Simulation summary

TaW₅ (Cmmm), uniaxial [001] strain of -3.6% by PBEsol => volume 15.7 Å³ per atom
KAsF₄ (C2) by r2SCAN => volume 17.0 Å³ per atom
ZnGePSb (Cc) by r2SCAN => hole mass (harmonic mean over directions) 0.132 m_e, highest zone-centre vibration of the computed cell 356.2 cm⁻¹
Mn2IrB2 (Cmmm) by PET-OMat-S (machine-learned potential) => volume 9.7 Å³ per atom